formula; symmetry; system; functional; result
V6RuPd; #200; -; BEEF-vdW; formation energy from the elements -0.17 eV atom⁻¹
LuAu4Sn; #191; -; DFT (PBEsol); "average DOS within approximately ±0.2 eV of the Fermi level 0.401 states/eV per atom; polycrystalline shear modulus in the Voigt-Reuss-Hill approximation 14.68 GPa; E_VRH 42.19 GPa; C11 163.8 GPa; C12 147.4 GPa; C13 76.33 GPa"
Cs2ScLuS4; #164; -; PET-MAD-S 1.6+D3(BJ) (machine-learned potential); B_0 50 GPa
CsScS2; #194; at a pressure of 6 GPa; PET-MAD-S 1.6 (machine-learned potential); V/N 23.5 Å3/atom